## hydroxylated monoclinic HfO2(-111), with 2.3 terminal OH and 2.3 bridging OH per nm², C atom (bonded to 3 H and N) of intact adsorbed MeNH2, coverage 0.76 per nm²
HSE06 ΔSCF on r2SCAN+rVV10 geometries results
remark: its lab check passed, but had no case like this
C 1s core-level binding energy (CLBE, from the surface's pre-adsorption vacuum level, aligned to one measured peak): 291.27 eV